Calculated properties

According to PBEsol, ordered HfSnSe0.5S3.5 in P1 (+1.5% (001) biaxial strain) has a theoretical energy band gap of 0.23 eV.

According to PBEsol, Sn2FeMn5 in Amm2 ([010] axis strained uniaxially by -1%) has a theoretical energy band gap of 0.00 eV.

According to PBEsol, Ta3Cd2 in P4/mbm has a theoretical energy band gap of 0.00 eV.

At the r2SCAN level, SnMgO2 in P4mm shows a theoretical energy band gap of 1.79 eV.

According to PBEsol, Fe7NiB4 in Cmm2 has a theoretical energy band gap of 0.00 eV.

At the PBEsol level, silver chromite (AgCrO2) in R-3m (cell parameters taken from NaCrO2) (remark: doubtful) shows a theoretical energy band gap of 0.29 eV. Experimentally, unstrained AgCrO2 (R-3m) has a band gap of 1.68 eV.

According to LDA (VWN), AuPdIn in P63/mmc has a theoretical energy band gap of 0.00 eV.

At the PBE0 level, Hf2N2S in P63/mmc shows a theoretical energy band gap of 2.51 eV.